Compound; Space group; Case; Method; Remark; Result
InGaZnO4; P2/m; aluminum–hydrogen complex (Al(Ga)–H(i)), Ga and Zn ordered in rows, charge +1, atom: Zn with 5 O at 1.93 to 2.25 Å, 2.2 Å from the defect; r2SCAN; -; "QTAIM atomic charge of Zn in the ground state 1.33 e; shift in the QTAIM atomic charge of Zn from its value in the defect-free crystal 0.00 e"
ZrN; Fm-3m; zinc replacing nitrogen; r2SCAN; -; "net Bader charge of zinc -1.60 e; magnetic moment on the Zn atom 0.0 μB; relaxation volume ΔV_rel 12.9 Å3; closest Zn-Zr contact 2.44 Å"
lone zinc atom on a free-standing one-layer 1T-HfS2 membrane with one missing S atom in the top face; -; adatom arriving from the upper side, at its relaxed position; r²SCAN+rVV10; -; "QB(Zn) 0.08 e; Hirshfeld moment on Zn 0.00 μB; spin moment of the whole cell (N↑ − N↓) 0 μB; shortest zinc–hafnium distance 3.02 Å"
Zn atom inserted into amorphous AlN; -; charge state q = 0, arithmetic mean over cells; r2SCAN; a learned potential made the glass; "Bader charge of Zn at the start of migration -0.11 e; net spin moment at the start of migration 0 μB; shortest interatomic distance to Zn in the initial state of migration 1.96 Å; deformation energy of the glass, initial site of the hop 2.98 eV"